Simulation summary

Crystal & Space group & System & Theory & Mean-field Curie temperature from disordered spins [K] \\
\hline
manganese iron nitride (MnFe$_{3}$N$_{4}$) & P-4m2 & transition: Curie & r2SCAN disordered spins & 1363 \\